According to DFT (PBEsol), ZnNbF6 [P312] has a lowest ω_opt(Γ) (< 0 if imaginary) of 107.2 1/cm.
According to DFT (r2SCAN), Ge2 O7 Sr1 Zr1 [C2] has a lowest ω_opt(Γ) (< 0 if imaginary) of 59.54 1/cm, an average ε_∞ of 3.429 and a directionally averaged long-wavelength refractive index of 1.852.